Calculated properties

Within DFT (PBEsol), Sc$_{4}$SnBiN$_{2}$ [P$\bar{6}$m2] is found to have a lowest optical phonon at the zone centre (negative if imaginary) of 49.19 cm⁻¹. Mg$_{2}$Cd$_{3}$Se$_{2}$Te$_{3}$ [I$\bar{4}$m2] was studied in DFT (PBEsol), where its lowest optical phonon at the zone centre (negative if imaginary) equals 31.95 cm⁻¹. In$_{2}$GaAsSb$_{2}$ [I$\bar{4}$m2] was studied in MACE-MPA-0 (machine-learned potential), where its lowest optical phonon at the zone centre (negative if imaginary) equals 51.08 cm⁻¹. Co$_{3}$Ni$_{3}$Cu [P6$_{3}$/m] was studied in DFT (PBEsol), where its lowest optical phonon at the zone centre (negative if imaginary) equals 140.2 cm⁻¹. Within SevenNet-l3i5 (machine-learned potential), CuGeNO [Pmc2$_{1}$] is found to have a lowest optical phonon at the zone centre (negative if imaginary) of 80.80 cm⁻¹. Au$_{2}$Zn$_{2}$In [I4/mmm] was studied in PET-OMat-S (machine-learned potential), where its lowest optical phonon at the zone centre (negative if imaginary) equals 51.17 cm⁻¹. ScGeTe [P4/nmm] was studied in DFT (PBEsol), where its lowest optical phonon at the zone centre (negative if imaginary) equals 78.73 cm⁻¹. Within Stillinger-Weber (force field), HgZnSeTe [Pmn2$_{1}$] is found to have a lowest optical phonon at the zone centre (negative if imaginary) of 41.75 cm⁻¹. Cd$_{2}$ZnS$_{2}$Te [P3m1] was studied in PET-OMAD-S+D3(BJ) (machine-learned potential), where its lowest optical phonon at the zone centre (negative if imaginary) equals 23.24 cm⁻¹. InGaSTe [R3m] was studied in rVV10, where its lowest optical phonon at the zone centre (negative if imaginary) equals 43.53 cm⁻¹. La8AuZn2 [C2/m] was studied in PET-OMAD-S (machine-learned potential), where its lowest optical phonon at the zone centre (negative if imaginary) equals -27.54 cm⁻¹. Within optB88-vdW, PtGe$_{2}$ (platinum digermanide) [Fm$\bar{3}$m] is found to have a lowest optical phonon at the zone centre (negative if imaginary) of 145.5 cm⁻¹.